First-principles data

| Compound | Space group | Method | Remark | Energy of formation [eV/atom] | observed |
|---|---|---|---|---|---|
| intermetallic FeCo3Ni | No. 25 | MACE-MPA-0 (machine-learned potential) | not the ground state | 0.02 | - |
| GeSnPAs | No. 24 | r²SCAN | doubtful: it includes the strain energy of another functional's geometry | 0.18 | - |
| strontium telluride (SrTe3) | No. 113 | vdW-DF3-opt2 | - | -0.83 | - |
| B3N2As | No. 42 | SOGGA | doubtful: it includes the strain energy of another functional's geometry | -0.27 | - |
| intermetallic TiRuRhIn | No. 216 | HSE06 | - | -0.82 | - |
| intermetallic CoNi5Cu10 | No. 65 | PBEsol | - | 0.06 | - |
| WTiCSi | No. 160 | PET-MAD-S 1.6 (machine-learned potential) | - | -0.44 | - |
| BaSr2MgBi2O | No. 107 | r²SCAN | - | -1.44 | - |
| CsKLaBiS4 | P2/m | PBEsol+D3(BJ) | doubtful: it includes the strain energy of another functional's geometry | -1.55 | - |
| TiNbS | P4/nmm | rev-vdW-DF2 | - | -1.01 | - |
| ordered Hf0.75Zr0.25Ru | No. 69 | HSE06 | doubtful: it includes the strain energy of another functional's geometry | -0.98 | - |
| magnesium scandium selenide | No. 82 | PBEsol | - | -1.31 | - |
| magnesium copper sulfide (MgCuS2) | No. 156 | PET-MAD-S 1.6 (machine-learned potential) | - | -0.87 | - |
| lanthanum tin bismuth oxide (LaSn2BiO6) | No. 148 | PBEsol | - | -1.67 | - |
| strontium silver arsenide (SrAgAs) | No. 187 | PET-MAD-S 1.6 (machine-learned potential) | - | -0.88 | - |
| intermetallic Ru4Pd5 | No. 139 | r²SCAN | - | 0.15 | - |
| iridium monosilicide | No. 14 | r2SCAN+D3(BJ) | doubtful: it includes the strain energy of another functional's geometry | -0.70 | IrSi (Pnma): formation enthalpy -128 kJ/mol (298 K) |
| cobalt palladium silicide (CoPdSi2) | No. 26 | MACE-MPA-0 (machine-learned potential) | - | -0.55 | - |
| tungsten phosphide (W2P3) | No. 12 | PET-OMat-S (machine-learned potential) | - | -0.38 | - |
| BeZnSeTe | No. 160 | HSE06 | - | -0.70 | - |
| Ba2BiPbS6 | P4/mmm | SCAN+rVV10 | doubtful: it includes the strain energy of another functional's geometry | -0.96 | - |
| intermetallic SrCu | No. 221 | PBEsol+D3(BJ) | - | 0.12 | - |
| C6H4F4Br2As2 | No. 2 | rVV10 | - | -0.38 | - |
| intermetallic Sr4AgAu2Bi | No. 166 | PET-OMat-S (machine-learned potential) | - | -0.67 | - |
| ordered Ba0.5Sr0.5Zn | No. 160 | LDA | - | -0.16 | - |
| intermetallic FeNiPt6 | No. 139 | MACE-MPA-0 (machine-learned potential) | - | -0.14 | - |
| V3SnGe5 | C2 | HSE06 | - | -0.08 | - |
| intermetallic IrNi3Au6Al2 | No. 156 | LDA | doubtful: it includes the strain energy of another functional's geometry | 0.02 | - |
| Lu2SbO2 | No. 139 | PBEsol | - | -2.71 | - |
| MgPd5 | R32 | PET-OMat-S (machine-learned potential) | - | -0.33 | - |
| MgZnHg2SeTe3 | Amm2 | r²SCAN | - | -0.54 | - |
| Nb4Fe2NiPtSn4 | No. 82 | AM05 | - | -0.35 | - |